{"formula": "monoclinic ZrO2 (110) grown on monoclinic LuNbO4 (010)", "xc": "r2SCAN+rVV10 with HSE06 band edges", "valence band step from LuNbO4 to ZrO2 [eV]": 1.06, "conduction band step from LuNbO4 to ZrO2 [eV]": 1.06}
{"formula": "Fm-3m HoAs(100) on P-4m2 AlInP2(001) [zincblende (100)]", "xc": "r2SCAN+rVV10", "remark": "this method failed a lab check: work of separation", "work of separation W_sep [J/m2]": 1.29}
{"formula": "Na3Pd", "sg": "Fm-3m", "xc": "DFT-r2SCAN", "r2SCAN work of adhesion Wad to α-Al₂O₃(0001) [J/m2]": 1.84}
{"formula": "film of trigonal CaMg2Sb2 (10-11) on cubic Li2Se (111)", "xc": "r2SCAN+rVV10", "work of separation W_sep [J/m2]": 0.399, "closest atomic contact across the interface [Å]": 2.76, "interfacial dipole energy [eV]": 0.720}
{"formula": "film of hexagonal MoC (11-20) on rhombohedral AlF3 (01-12), lattice match 2", "xc": "r2SCAN+rVV10", "closest atomic contact across the interface [Å]": 2.15, "interfacial dipole energy [eV]": -1.13}
{"formula": "film of orthorhombic Zr2Se (100) on AlB2-type YSi2 (11-20)", "xc": "r2SCAN+rVV10", "work of separation W_sep [J/m2]": 1.57, "closest atomic contact across the interface [Å]": 2.61, "work function of Zr2Se minus that of YSi2 [eV]": 0.147}
{"formula": "Ir (111)/Al2O3 (01−12) (corundum structure) stack", "xc": "r2SCAN+rVV10", "interface distance d_int [Å]": 2.13}
{"formula": "film of cubic YP (100) on cubic SiGe (110)", "xc": "r2SCAN+rVV10", "remark": "this method failed a lab check: work of separation", "work of separation W_sep [J/m2]": 1.22}
{"formula": "Pm-3m RuAl(100) on R-3c GaBO3(10-11)", "xc": "r2SCAN+rVV10", "closest atomic contact across the interface [Å]": 2.00, "interfacial dipole energy [eV]": 0.0112}
{"formula": "Cd on BeTe (001)", "xc": "r2SCAN with HSE06 band edges", "remark": "this method failed a lab check: a barrier's change between two contacts on one III–V crystal; this method failed a lab check: a barrier's change between two nitrides or other such compounds on Si or Ge", "n-SBH [eV]": 1.95, "p-SBH [eV]": 0.460}
{"formula": "cubic ScPtSb (100) grown on cubic SrTiO3 (100), lattice match 2", "xc": "r2SCAN+rVV10 with HSE06 band edges", "valence band step from SrTiO3 to ScPtSb [eV]": 3.64, "conduction band step from SrTiO3 to ScPtSb [eV]": 1.08}
{"formula": "F-43m AlP(100) on P63mc ZnO(11-20)", "xc": "r2SCAN+rVV10 with HSE06 band edges", "valence band step from ZnO to AlP [eV]": 1.49, "conduction band step from ZnO to AlP [eV]": 1.23}
{"formula": "β-Ba2TiO4 (10-1) grown on cubic NbRuSb (110)", "xc": "r2SCAN+rVV10 with HSE06 band edges", "valence band step from NbRuSb to Ba2TiO4 [eV]": -3.64, "conduction band step from NbRuSb to Ba2TiO4 [eV]": 1.13}
{"formula": "Fm-3m RbI(100) on F-43m GaAs(110)", "xc": "r2SCAN+rVV10 with HSE06 band edges", "valence band step from GaAs to RbI [eV]": -1.52, "conduction band step from GaAs to RbI [eV]": 1.78}
{"formula": "palmierite-type Ba3P2O8 (01-15) grown on tetragonal CuInSe2 (103)", "xc": "r2SCAN+rVV10 with HSE06 band edges", "valence band step from CuInSe2 to Ba3P2O8 [eV]": -3.26, "conduction band step from CuInSe2 to Ba3P2O8 [eV]": 3.05}
{"formula": "junction between β-Al0.75In0.5Ga0.75O3 and β-Al1.25In0.25Ga0.5O3 (substrate: β-Al1.25In0.25Ga0.5O3(010))", "xc": "a dielectric-dependent hybrid+SOC", "remark": "this method failed a lab check: barrier for holes", "valence band step from β-Al1.25In0.25Ga0.5O3 to β-Al0.75In0.5Ga0.75O3 [eV]": 0.232}
{"formula": "P6422 TaSi2(10-10) on I4/mmm Rb2CaH4(001)", "xc": "r2SCAN+rVV10 with HSE06 band edges", "remark": "this method failed a lab check: a barrier's change between two metals on one substrate", "n-SBH [eV]": 0.707, "p-SBH [eV]": 3.72}
{"formula": "cubic RbHgF3 (100) grown on cubic RbCaF3 (100)", "xc": "r2SCAN+rVV10 with HSE06 band edges", "valence band step from RbCaF3 to RbHgF3 [eV]": 2.36, "conduction band step from RbCaF3 to RbHgF3 [eV]": -4.14}
{"formula": "monolayer CF stacked on monolayer WSSe", "xc": "HSE06 with r2SCAN's spin-orbit shift", "theoretical band gap Eg of WSSe [eV]": 1.90, "theoretical band gap Eg of CF [eV]": 4.91}
{"formula": "cubic SrO (100) grown on tetragonal Ba3SiO5 (001)", "xc": "r2SCAN+rVV10 with HSE06 band edges", "valence band step from Ba3SiO5 to SrO [eV]": -1.29, "conduction band step from Ba3SiO5 to SrO [eV]": -1.46}
{"formula": "monolayer Mg(OH)2 stacked on monolayer Bi2Se3", "xc": "r2SCAN+rVV10", "remark": "unreliable, as it has next to no gap", "interlayer binding energy per unit area [meV/Å²]": 12.6, "vertical distance between the layers [Å]": 2.43, "interface dipole potential step [eV]": -0.329}
{"formula": "amorphous La0.7Si0.3O1.65 on GaN", "xc": "DFT-r2SCAN", "remark": "a learned potential made the glass", "dielectric layer mass density [g cm⁻³]": 5.31, "gate dielectric optical permittivity ε_opt": 3.63}
{"formula": "I-42m Cu2ZnGeSe4(101) on Pnnm FeSe2(101)", "xc": "r2SCAN+rVV10", "work of separation W_sep [J/m2]": 0.663, "closest atomic contact across the interface [Å]": 2.38, "interfacial dipole energy [eV]": 0.374}
{"formula": "film of TaN (10-10) (P-6m2) on cubic In2O3 (110)", "xc": "r2SCAN+rVV10", "remark": "this method failed a lab check: work of separation", "work of separation W_sep [J/m2]": 1.40}